ordered Sn₀.₅Si₀.₁₂₅Ge₀.₃₇₅ (P3m1, #156), indium replacing tin (InSn) (next to 3 Ge and 1 Sn), ε_biaxial = +3%, strain plane (0001) in the ordered-cell basis, In doping level 6.25% | DFT (PBEsol) | cell length a: 4.414 angstrom | unit cell dimension c: 13.99 angstrom | avg. dopant–NN distance (4 neighbors): 2.684 angstrom | volumetric strain based on volume per atom: 0.324 %